Simulation summary

DFT (r2SCAN) run on cubic Si20C3 in Pm-3n, no. 223 finished: crystal density = 2.26 g/cm3, energy relative to competing phases = 315 meV/atom, cohesion energy = 4.82 eV/atom
r2SCAN+rVV10 run on orthorhombic Cs2GeICl3 in Pnma, no. 62 finished: crystal density = 3.65 g/cm3, energy relative to competing phases = 15 meV/atom, cohesion energy = 3.22 eV/atom
DFT (r2SCAN) run on NiAs-type scandium monotelluride finished: crystal density = 5.57 g/cm3, energy relative to competing phases = -12 meV/atom, cohesion energy = 4.48 eV/atom, Fermi-level density of states = 0.69 per eV per atom [experiment: density 5.65 g/cm³ (hexagonal, 298 K)]
DFT (r2SCAN) run on beta-lead monoxide finished: crystal density = 9.03 g/cm3, energy relative to competing phases = 10 meV/atom, cohesion energy = 4.04 eV/atom [experiment: density 9520 kg/m³ (massicot, β), cohesive energy 3.4134 eV per atom (yellow, 0 K)]